Computed values

1. Sr2IrZn (R3m): GGA-PBEsol volume 31.5 Å^3/atom